Formula, Case, Functional, Remark, Result
"bare θ-TaN(0001), ending in Ta", "surface Ta atom (bonded to 3 N, and to 2 O and C of the adsorbate; 0.1 Å above the adsorbate-free surface's top heavy atom) beside reacted HCOOH (split into CH2O (on Ta) and O (on Ta)), coverage 1.12 per nm²", r²SCAN ΔSCF on r²SCAN+rVV10 geometries, "its lab check passed, but had no case like this; the surface is metastable, as it has a lower form; its calibration, in a metal, may not carry over; other products may be lower", "core-level Ta 4f7/2 binding energy (from the Fermi level, calibrated to one measured line) 23.29 eV"
bare Ta(110), "surface Ta atom (bonded to 10 Ta, and to Cl of the adsorbate; level with the adsorbate-free surface's top heavy atom; one of 7 alike) beside reacted MoCl5 (split into Mo (on Ta) and 5 × Cl (on Ta)), coverage 0.81 per nm²", RPBE ΔSCF on r²SCAN+rVV10 geometries, "its lab check passed, but had no case like this; other products may be lower", "core-level Ta 4f7/2 binding energy (from the Fermi level, calibrated to one measured line) 21.93 eV; core-level Ta 4f7/2 binding-energy shift (relative to the substrate's own line) 0.36 eV"